Compound; Case; Theory; Remark; 0 K thermochemical threshold energy [eV]
the gas-phase dissociative electron attachment e⁻ + MoOCl(NH2) → MoCl(NH2) + O⁻; -; PBE0-D3(BJ)//ωB97X-D3(BJ); "not checked against measurements; a ground state's spin is unsure"; 4.93
dissociative electron attachment to gas-phase MoOCl2 yielding O⁻ and MoCl2; -; B2GP-PLYP-D3(BJ)//ωB97X-D3(BJ); not checked against measurements; 5.52
the gas-phase ion-pair formation e⁻ + O2 → O⁺ + O⁻ + e⁻; parent molecule: oxygen; r2SCAN-D4//ωB97X-D3(BJ); not checked against measurements; 17.70
the gas-phase dissociative ionization e⁻ + Y(SiH3)3 → Y(SiH3)2 + SiH3⁺ + 2 e⁻; -; r2SCAN-D4//ωB97X-D3(BJ); not checked against measurements; 10.62